Formula & Space group & experiment & Functional & B0 [GPa] \\
\hline
SmCrB4 & Pbam & - & r²SCAN & 198 \\
YScPdCu & Amm2 & - & r²SCAN & 86 \\
Sr2RuIrSi2 & P-4m2 & - & r²SCAN & 39 \\
BaCaCo2Fe2O7 & P1 & - & r²SCAN+U & 102 \\
C7H12Li2O11S & P-1 & - & r²SCAN+rVV10 & 28 \\
ordered LaZn2Ga1.5Al0.5 & P-4m2 & - & r²SCAN & 80 \\
YCrB4-type TmAlB4 & - & - & r²SCAN & 188 \\
Ti4V3Cr5 & Amm2 & - & r²SCAN & 131 \\
SrRhGa3 & I4mm & - & r²SCAN & 73 \\
double perovskite LiBa2ReO6 & Fm-3m & - & r²SCAN & 94 \\
lanthanum trifluoride & Pmmn & LaF3 (tysonite, P-3c1): bulk modulus = 104.9 GPa & r²SCAN & 81 \\
SrMgIn & Pnma & - & r²SCAN & 34 \\